First-principles data

According to ωB97M-V//ωB97X-D3(BJ), electron-impact cracking of AlH(NH2)2 gas to AlH(NH2)⁺ + NH2 + 2e⁻ (remark: not checked against measurements) has an Eth (thermochemical, 0 K) of 11.39 eV.

At the PBE0-D3(BJ)//ωB97X-D3(BJ) level, the gas-phase ion-pair formation e⁻ + As(vinyl) → As⁻ + C2H3⁺ + e⁻ (remark: not checked against measurements) shows an Eth (thermochemical, 0 K) of 10.83 eV.

At the PBE0-D3(BJ)//ωB97X-D3(BJ) level, the gas-phase dissociative electron attachment e⁻ + Co(CO)(NO)(NCMe) → Co(CO)(NO)⁻ + MeCN (NCMe: acetonitrile) (remark: not checked against measurements) shows an Eth (thermochemical, 0 K) of -0.39 eV.

According to r²SCAN-D4//ωB97X-D3(BJ), F⁺ fragment ion production via e⁻ + MoOFCl → MoOCl + F⁺ + 2e⁻ in the gas phase (remark: not checked against measurements) has an Eth (thermochemical, 0 K) of 23.20 eV.

At the r²SCAN-D4//ωB97X-D3(BJ) level, the gas-phase ion-pair formation e⁻ + [Cu(iPr-amd)]2 → Cu(iPr-amd)⁺ + Cu(iPr-amd)⁻ (rearranged) + e⁻ (iPr-amd: N,N'-diisopropylacetamidinato) (remark: not checked against measurements) shows an Eth (thermochemical, 0 K) of 10.17 eV.

At the ωB97M-V//ωB97X-D3(BJ) level, the gas-phase dissociative ionization e⁻ + NiCl2(NMe3) → NiCl(NMe3)⁺ + Cl + 2 e⁻ (remark: not checked against measurements) shows an Eth (thermochemical, 0 K) of 10.84 eV.

According to CCSD(T)//ωB97X-D3(BJ), electron attachment to an isolated GeCl3(OH) molecule with dissociation into neutral GeCl3 and the OH⁻ anion (remark: not checked against measurements) has an Eth (thermochemical, 0 K) of 2.50 eV.

At the r²SCAN-D4//ωB97X-D3(BJ) level, the gas-phase dissociative ionization e⁻ + RuI(CO) → RuI + CO⁺ + 2 e⁻ (remark: not checked against measurements; a ground state's spin is unsure) shows an Eth (thermochemical, 0 K) of 16.08 eV.